Calculated properties

| Compound | Space group | Method | DOS within ~0.2 eV of E_F [states/eV per atom] | Mean magnitude of the group velocity on the Fermi surface [10⁵ m/s] |
|---|---|---|---|---|
| tantalum ditelluride | R3m, no. 160 | DFT (LDA) | 0.926 | 2.612 |